Calculated properties

With r²SCAN on r²SCAN+rVV10 geometries, we obtain for a surface Zr atom (bonded to 6 O, and to N of the adsorbate; 1.2 Å below the adsorbate-free surface's top heavy atom) beside the adsorbed product of the step O-Hf(C5H5)(NMe2)2* + H2O → O-Hf(C5H5)(NMe2)(OH)* + HNMe2 (earlier: HfCp(NMe2)3 binds at O-H and loses NMe2 as HNMe2) on hydroxylated m-ZrO2(-111) slab with 4.5 bridge-bonded OH per nm² of surface (coverage 0.75 per nm²) (remark: the product may have lower forms) a Bader effective charge of zirconium in the ground state of 2.65 e and a Bader charge of Zr with the core hole (hole charge included) of 2.67 e.
Calculations on an In atom (bonded to 5 O; 2.81 Å from the defect) at interstitial H (charge -1; as a hydroxyl; nearest metals Ga at 2.4 Å, Ga at 2.6 Å, Zn at 2.6 Å, In at 2.7 Å and In at 2.8 Å) in a-InGaZnO (In:Ga:Zn = 5:1:3) with DFT (r2SCAN) (remark: not checked against measurements; a learned potential made the glass; it may ionize in a larger cell; metals trap two of the electrons, and in HSE06 such forms are almost never as stable as charge +1; includes a lasting rearrangement of the glass; without the cell's charged background, about 0.2 eV higher per unit of positive charge; with the core hole its sign may differ) yield an initial-state In 1s core-level shift (CLS) from the mean In binding energy in the defect-free film of -0.24 eV and a ΔEB(In 1s, initial state) with respect to the same site in the defect-free cell of -0.01 eV.
With LAK on r²SCAN geometries, we obtain for an In atom (bonded to 5 O; to 6 O without the defect; 2.22 Å from the defect) at an O vacancy (charge 0; the missing O was bonded to 2 In, 1 Ga and 1 Zn; nearest metals In at 1.9 Å, In at 2.2 Å, Ga at 2.4 Å, Zn at 3.0 Å and Zn at 3.4 Å) in a-InGaZnO (In:Ga:Zn = 2:1:3) (remark: such values missed their lab check, which had only other elements; a learned potential made the glass; includes a lasting rearrangement of the glass) a ¹¹⁵In quadrupole coupling C_Q (eQV_zz/h) of 230 MHz.
With HSE06 on r²SCAN geometries, we obtain for a Zn atom (bonded to 5 O at 2.00 to 2.43 Å) in melt-quenched amorphous InGaZnO4 (quench rate 270 K/ps) (defect-free, quenched sample 6) (remark: such values missed their lab check; a learned potential made the glass) a C_Q (e²qQ/h) of ⁶⁷Zn of 21.6 MHz.
Calculations on the elementary step *SiO → *O + *Si on Ru(10-15) with harmonic transition-state theory on RPBE//rev-vdW-DF2 (remark: the saddle has no imaginary mode on a rigid slab) yield a log10(kf/s⁻¹) at 200 °C of 1.0, a log10(kf/s⁻¹) at 300 °C of 3.0, a log10(kf/s⁻¹) at 400 °C of 4.5, a log10 of the site-normalized backward rate constant in s⁻¹ at unit coverages, 300 °C of 0.6 and a log10 γ at 300 °C, γ = reaction probability per gas-surface collision of 0.0.
Calculations on initially bare bixbyite In2O3(111), after adsorbing 10.1 HBr per nm² (1.78 nm² cell) with r²SCAN+rVV10 (remark: a rebuilt layer, which a real surface needn't reach; from a provisional projection) yield an initial-state average ICOHP of the back bonds to In left unbroken, for surface O that gains 1 added H neighbours of -3.97 eV and a bond-averaged ICOHP for intact back bonds from surface O with 1 added H to neighboring In, after modification of -3.20 eV.
With hybrid DFT (HSE06), we obtain for an interstitial Ni atom in wurtzite GaN (charge +1, spin 1/2, about Cs symmetry, nucleus: N with 1 Ni at 1.92 Å and 4 Ga at 1.93 to 2.10 Å, 1.92 Å from the atom with the most spin) a ¹⁴N principal hyperfine coupling constant (smallest in magnitude) of -0.64 MHz, a principal component of A(¹⁴N) with the second-largest magnitude of 0.82 MHz, an A(¹⁴N) principal value (largest in magnitude) of 9.99 MHz and a part of the ¹⁴N hyperfine constant a_iso due to core-electron spin polarization of -3.38 MHz.
With r²SCAN + a Boltzmann size-effect model, we obtain for ScCu2Si2 [I4/mmm] ((001) top surface, current in that plane and perpendicular to [100], single crystal with fully diffuse surfaces) (remark: not checked against measurements; its bulk resistivity comes from a calculation that missed its lab check) a resistivity at 295 K for a film thickness of 5 nm of 18.9 uOhm cm, a resistivity at 295 K for a film thickness of 10 nm of 14.7 uOhm cm and a resistivity at 295 K for a film thickness of 20 nm of 12.1 uOhm cm.
With ωB97M-V//r²SCAN+rVV10, we obtain for NH2/h-BN (freestanding monolayer) (coverage 0.74 per nm², intact) (remark: not checked against measurements) a binding energy to the surface (negative if bound) of -0.15 eV.
Calculations on a bilayer of H-MoSTe (Te-Mo-S from the bottom) on WSe2 with its upper layer shifted 1/6 of the cell's long diagonal from AbA AbA stacking (sites lettered from the bottom, anions in capitals, strained to a common lattice, AbA BcB is at 1/3) with r²SCAN+rVV10 (remark: not checked against measurements) yield an energy relative to AbA BcB stacking of 37.62 meV per unit cell, a d_int (distance between the layers' facing atomic planes) of 3.822 Å and a dipole potential step (upper vacuum relative to lower vacuum) of -1468.3 mV.
Calculations on AlMe2Cl adsorbed on bare cubic TaN(100), distorted (coverage 0.65 per nm², intact) with rev-vdW-DF2 (remark: the thin slab distorts; the surface is metastable, as it has a lower form) yield a minimum Cl-Ta distance between adsorbate Cl and surface Ta of 2.60 Å.
Calculations on gaseous [PbCl2]2 with PBE0-D3(BJ) yield an electric dipole moment of 3.53 D, a HOMO energy, E_HOMO of -8.06 eV, a calculated energy difference between the LUMO and the HOMO of 5.77 eV, a zero-point vibrational correction of 11.1 kJ mol⁻¹, a S°_298 of 459 J/(mol K) and an ω of the strongest IR band (harmonic) of 202 cm-1.